{"formula": "transition state of the gas-phase oxidative addition WCp2 + HCl → WHCp2Cl", "case": "triplet path", "xc": "ωB97X-D3(BJ)", "magnitude of the imaginary frequency [cm-1]": 606, "total Hirshfeld charge on the first reactant's atoms [e]": 0.40, "net spin population on the first reactant's atoms": 1.87}
{"formula": "transition state of the gas-phase reaction Hf(CH3O)(MeCp)2(CH3) + cyclo[NHSiH2NHSiH2] → Hf(cyclo[NSiH2NHSiH2])(CH3O)(MeCp)2 + CH4", "case": "singlet path; second reactant: a molecular model of a silazane ring of two Si; surface modeled: silicon nitride", "xc": "ωB97X-D3(BJ)", "magnitude of the imaginary frequency [cm-1]": 1095, "Hf-H distance (additional bond between the two reactants) [Å]": 2.14, "Hf-H Mayer bond order (additional bond between the two reactants)": 0.22, "total Hirshfeld charge on the first reactant's atoms [e]": 0.08}
{"formula": "transition state of the gas-phase oxygen transfer Ru(PhEt) + N2O → RuO(PhEt) + N2", "case": "singlet path; PhEt: ethylbenzene", "xc": "ωB97X-D3(BJ)", "magnitude of the imaginary frequency [cm-1]": 118, "Ru-N distance (shorter additional bond between the two reactants) [Å]": 1.82, "Ru-N Mayer bond order (shorter additional bond between the two reactants)": 1.23, "Ru-N distance (longer additional bond between the two reactants) [Å]": 2.74, "Ru-N Mayer bond order (longer additional bond between the two reactants)": 0.19, "total Hirshfeld charge on the first reactant's atoms [e]": 0.55}
{"formula": "first-order saddle point along the gas-phase silylation pathway from PtCl2(CO)2 + SiH2Cl2 to Pt(SiHCl2)Cl(CO)2 + HCl", "case": "singlet path, step 2 of 2", "xc": "ωB97X-D3(BJ)", "magnitude of the imaginary frequency [cm-1]": 821, "Pt-H distance (additional bond between the two reactants) [Å]": 1.62, "Pt-H Mayer bond order (additional bond between the two reactants)": 0.55, "total Hirshfeld charge on the first reactant's atoms [e]": 0.01}
{"formula": "first-order saddle point on the gas-phase protolysis pathway from Zn(CH3)2 + HCl to Zn(CH3)Cl + CH4", "case": "singlet path", "xc": "ωB97X-D3(BJ)", "magnitude of the imaginary frequency [cm-1]": 993, "total Hirshfeld charge on the first reactant's atoms [e]": 0.16}
{"formula": "the transition state of the gas-phase abstraction HfCl4 + SiH3 → HfCl3 + SiH3Cl", "case": "doublet path", "xc": "ωB97X-D3(BJ)", "magnitude of the imaginary frequency [cm-1]": 66, "total Hirshfeld charge on the first reactant's atoms [e]": -0.21, "net spin population on the first reactant's atoms": 0.95}
{"formula": "transition state for the oxidative addition reaction Rh(CH2CHCH2)(CO)2 + H2 → RhH2(CH2CHCH2)(CO)2 in the gas phase", "case": "singlet path, step 2 of 2", "xc": "ωB97X-D3(BJ)", "magnitude of the imaginary frequency [cm-1]": 769, "total Hirshfeld charge on the first reactant's atoms [e]": 0.08}
{"formula": "transition structure for the gas-phase conversion of MoOCl4 and Si(NH2)(OSiH3)3 into MoO(NH2)Cl3 and SiCl(OSiH3)3", "case": "singlet path; second reactant: a molecular model of an amino group on oxide; surface modeled: silicon oxynitride", "xc": "ωB97X-D3(BJ)", "magnitude of the imaginary frequency [cm-1]": 49, "total Hirshfeld charge on the first reactant's atoms [e]": 0.12}
{"formula": "the transition state of the gas-phase ligand exchange TaI5 + SiH2Cl2 → TaClI4 + SiH2ClI", "case": "singlet path", "xc": "ωB97X-D3(BJ)", "magnitude of the imaginary frequency [cm-1]": 130, "total Hirshfeld charge on the first reactant's atoms [e]": 0.06}
{"formula": "transition state of the gas-phase abstraction Pt(MeCp)(CH3)3 + CH3 → Pt(cyclo[C(CH2)CHCHCHCH])(CH3)3 + CH4", "case": "doublet path", "xc": "ωB97X-D3(BJ)", "magnitude of the imaginary frequency [cm-1]": 1732, "total Hirshfeld charge on the first reactant's atoms [e]": 0.01, "net spin population on the first reactant's atoms": 0.46}
{"formula": "the transition state of the gas-phase insertion SiH3N(CH3)2 + SiF2 → CH3N(CH3)SiH2SiHF2", "case": "singlet path", "xc": "ωB97X-D3(BJ)", "magnitude of the imaginary frequency [cm-1]": 411, "total Hirshfeld charge on the first reactant's atoms [e]": 0.09}
{"formula": "transition state of the gas-phase reaction Hf(CH3O)(MeCp)2(CH3) + cyclo[CH2SiH2CH2SiH2] → Hf(CH2SiH2CH2SiH2CH3)(CH3O)(MeCp)2", "case": "singlet path; second reactant: a molecular model of a carbosilane ring of two Si; surface modeled: a low-k organosilicate", "xc": "ωB97X-D3(BJ)", "remark": "another of the model's groups binds in the highest saddle, which may lie too low", "magnitude of the imaginary frequency [cm-1]": 180, "Hf-H distance (additional bond between the two reactants) [Å]": 2.30, "Hf-H Mayer bond order (additional bond between the two reactants)": 0.17, "Hf-Si distance (additional bond between the two reactants) [Å]": 3.08, "Hf-Si Mayer bond order (additional bond between the two reactants)": 0.19, "total Hirshfeld charge on the first reactant's atoms [e]": 0.20}
{"formula": "transition state of the gas-phase reaction Hf(CH3)2Cp2 + Si(NH2)4 → Hf(NHSi(NH2)3)(CH3)2Cp + CpH", "case": "singlet path; second reactant: a molecular model of an amino group; surface modeled: silicon nitride", "xc": "ωB97X-D3(BJ)", "remark": "another of the model's groups binds in the highest saddle, which may lie too low", "magnitude of the imaginary frequency [cm-1]": 1514, "Hf-N distance (additional bond between the two reactants) [Å]": 2.39, "Hf-N Mayer bond order (additional bond between the two reactants)": 0.42, "total Hirshfeld charge on the first reactant's atoms [e]": -0.16}
{"formula": "transition state of the gas-phase reaction Al(CH3CH(CH3)O)(CH3)2 + cyclo[NHSiH2NHSiH2] → Al(NHSiH2NHSiH2CH3)(CH3CH(CH3)O)(CH3)", "case": "singlet path; second reactant: a molecular model of a silazane ring of two Si; surface modeled: silicon nitride", "xc": "ωB97X-D3(BJ)", "magnitude of the imaginary frequency [cm-1]": 225, "Al-Si distance (additional bond between the two reactants) [Å]": 2.69, "Al-Si Mayer bond order (additional bond between the two reactants)": 0.19, "total Hirshfeld charge on the first reactant's atoms [e]": -0.01}
{"formula": "transition state of the gas-phase reaction HfCpCl3 + Si(OOH)(OSiH3)3 → Hf(OOSi(OSiH3)3)Cl3 + CpH", "case": "singlet path; second reactant: a molecular model of a hydroperoxide; surface modeled: silica", "xc": "ωB97X-D3(BJ)", "remark": "another of the model's groups binds in the highest saddle, which may lie too low", "magnitude of the imaginary frequency [cm-1]": 1107, "Hf-O distance (additional bond between the two reactants) [Å]": 2.24, "Hf-O Mayer bond order (additional bond between the two reactants)": 0.29, "total Hirshfeld charge on the first reactant's atoms [e]": -0.05}
{"formula": "transition state of the gas-phase ligand exchange Ru(EtCp)2 + AlCl3 → Ru(EtCp)Cl + Al(EtCp)Cl2", "case": "singlet path, step 1 of 2", "xc": "ωB97X-D3(BJ)", "magnitude of the imaginary frequency [cm-1]": 138, "total Hirshfeld charge on the first reactant's atoms [e]": 0.37}
{"formula": "transition state of the gas-phase reaction Si(CH3)2(N(CH3)2)2 + Si(NH2)4 → Si(CH3)2(N(CH3)2)(NHSi(NH2)3) + HN(CH3)2", "case": "singlet path; second reactant: a molecular model of an amino group; surface modeled: silicon nitride", "xc": "ωB97X-D3(BJ)", "magnitude of the imaginary frequency [cm-1]": 214, "total Hirshfeld charge on the first reactant's atoms [e]": 0.25}
{"formula": "activated complex in the gas-phase addition reaction between MoO2F2 and H2 that gives Mo(OH)2F2", "case": "singlet path", "xc": "ωB97X-D3(BJ)", "magnitude of the imaginary frequency [cm-1]": 1921, "Mo-H distance (additional bond between the two reactants) [Å]": 2.40, "Mo-H Mayer bond order (additional bond between the two reactants)": 0.18, "total Hirshfeld charge on the first reactant's atoms [e]": -0.10}
{"formula": "activated complex in the gas-phase addition reaction between RuO4 and H2O that gives RuO3(OH)2", "case": "singlet path", "xc": "ωB97X-D3(BJ)", "magnitude of the imaginary frequency [cm-1]": 1093, "total Hirshfeld charge on the first reactant's atoms [e]": 0.07}
{"formula": "first-order saddle point along the gas-phase silylation pathway from HfI4 + SiH4 to Hf(SiH3)I3 + HI", "case": "singlet path", "xc": "ωB97X-D3(BJ)", "magnitude of the imaginary frequency [cm-1]": 582, "total Hirshfeld charge on the first reactant's atoms [e]": 0.08}
{"formula": "transition structure of the gas-phase HfI4 + SiH3NHSiH3 → Hf(N(SiH3)2)I3 + HI reaction", "case": "singlet path; second reactant: a molecular model of an imide bridge; surface modeled: silicon nitride", "xc": "ωB97X-D3(BJ)", "remark": "another of the model's groups binds in the highest saddle, which may lie too low", "magnitude of the imaginary frequency [cm-1]": 561, "Hf-Si distance (additional bond between the two reactants) [Å]": 2.89, "Hf-Si Mayer bond order (additional bond between the two reactants)": 0.24, "Hf-H distance (additional bond between the two reactants) [Å]": 2.33, "Hf-H Mayer bond order (additional bond between the two reactants)": 0.20, "total Hirshfeld charge on the first reactant's atoms [e]": 0.06}
{"formula": "first-order saddle point on the gas-phase protolysis pathway from Rh(CH2CHCH2)3 + H2O2 to Rh(CH2CHCH2)2(OOH) + CH3CHCH2", "case": "singlet path", "xc": "ωB97X-D3(BJ)", "magnitude of the imaginary frequency [cm-1]": 1266, "total Hirshfeld charge on the first reactant's atoms [e]": 0.10}
{"formula": "the transition state of the gas-phase oxidative addition RhCl(PF3) + NH3 → RhH(NH2)Cl(PF3)", "case": "triplet path", "xc": "ωB97X-D3(BJ)", "magnitude of the imaginary frequency [cm-1]": 1131, "total Hirshfeld charge on the first reactant's atoms [e]": -0.02, "net spin population on the first reactant's atoms": 1.57}
{"formula": "transition state for the oxidative addition reaction RuCl4 + H2 → RuH2Cl4 in the gas phase", "case": "singlet path", "xc": "ωB97X-D3(BJ)", "remark": "spin-contaminated", "magnitude of the imaginary frequency [cm-1]": 117, "total Hirshfeld charge on the first reactant's atoms [e]": -0.15, "magnitude of the net spin population on the first reactant's atoms": 0.00}
{"formula": "TS of the ligand exchange WF6(g) + Al(CH3)2Cl(g) → WClF5(g) + Al(CH3)2F(g)", "case": "singlet path, step 2 of 2", "xc": "ωB97X-V", "magnitude of the imaginary frequency [cm-1]": 104, "total Hirshfeld charge on the first reactant's atoms [e]": -0.12}
{"formula": "transition state of the gas-phase reaction MoCl5 + cyclo[NHSiH2NHSiH2] → Mo(cyclo[NSiH2NHSiH2])Cl4 + HCl", "case": "doublet path; second reactant: a molecular model of a silazane ring of two Si; surface modeled: silicon nitride", "xc": "ωB97X-D3(BJ)", "magnitude of the imaginary frequency [cm-1]": 840, "total Hirshfeld charge on the first reactant's atoms [e]": -0.01, "net spin population on the first reactant's atoms": 1.00}
{"formula": "the transition state of the gas-phase addition MoOCl4 + H2O → Mo(OH)2Cl4", "case": "singlet path", "xc": "ωB97X-D3(BJ)", "magnitude of the imaginary frequency [cm-1]": 1360, "total Hirshfeld charge on the first reactant's atoms [e]": -0.05}
{"formula": "transition state of the gas-phase reaction Si(CH3)2(N(CH3)2)2 + Si(NH2)4 → Si(CH3)2(NH2)(N(CH3)2) + Si(NH2)3(N(CH3)2)", "case": "singlet path, step 1 of 2; second reactant: a molecular model of an amino group; surface modeled: silicon nitride", "xc": "ωB97X-D3(BJ)", "magnitude of the imaginary frequency [cm-1]": 145, "total Hirshfeld charge on the first reactant's atoms [e]": 0.08}
{"formula": "TS of the ligand exchange MoO2Cl2(g) + Al(CH3)3(g) → MoO2(CH3)Cl(g) + Al(CH3)2Cl(g)", "case": "singlet path", "xc": "ωB97X-D3(BJ)", "magnitude of the imaginary frequency [cm-1]": 92, "O-Al distance (additional bond between the two reactants) [Å]": 2.04, "O-Al Mayer bond order (additional bond between the two reactants)": 0.33, "total Hirshfeld charge on the first reactant's atoms [e]": 0.20}
{"formula": "TS of the ligand exchange ScBr3(g) + SiH2Cl2(g) → ScBr2Cl(g) + SiH2BrCl(g)", "case": "singlet path", "xc": "ωB97X-D3(BJ)", "magnitude of the imaginary frequency [cm-1]": 163, "total Hirshfeld charge on the first reactant's atoms [e]": -0.06}
{"formula": "the transition state of the gas-phase abstraction Ni(dmap)2 + H → Ni(CH3N(CH3)CH2C(CH3)O)(dmap) + H2", "case": "doublet path; dmap: 1-dimethylamino-2-propoxide", "xc": "ωB97X-D3(BJ)", "magnitude of the imaginary frequency [cm-1]": 414, "total Hirshfeld charge on the first reactant's atoms [e]": 0.03, "net spin population on the first reactant's atoms": 0.27}
{"formula": "first-order saddle point along the gas-phase silylation pathway from TaCl5 + Si2Cl6 to Ta(SiCl3)Cl4 + SiCl4", "case": "singlet path", "xc": "ωB97X-D3(BJ)", "magnitude of the imaginary frequency [cm-1]": 142, "Ta-Cl distance (additional bond between the two reactants) [Å]": 2.58, "Ta-Cl Mayer bond order (additional bond between the two reactants)": 0.50, "total Hirshfeld charge on the first reactant's atoms [e]": 0.15}